According to vdW-DF2, GeSiO4 (Cmmm) (-0.8% biaxial strain in the (010) plane) has an average volume per atom of 9.1 Å^3/atom.
At the PET-OMAD-S (machine-learned potential) level, YTlTe2 (yttrium thallium telluride) (C2/m) shows an average volume per atom of 32.9 Å^3/atom.
According to rev-vdW-DF2, Ge2Sb2Se5 (R3m) has an average volume per atom of 26.6 Å^3/atom.
According to r2SCAN+D3(BJ), CIN (R3m) (at 3 GPa) has an average volume per atom of 21.0 Å^3/atom.